Computed values

Within r²SCAN, rhombohedral Y₄Cu₂AuZn [R3̄m] is found to have a 11 component of the elastic stiffness tensor in Voigt notation of 127 GPa, a 12 component of the elastic stiffness tensor in Voigt notation of 53.6 GPa, a 13 component of the elastic stiffness tensor in Voigt notation of 51.6 GPa, a 33 component of the elastic stiffness tensor in Voigt notation of 124 GPa, a 44 component of the elastic stiffness tensor in Voigt notation of 34.5 GPa and a 14 component of the elastic stiffness tensor in Voigt notation of -3.2 GPa.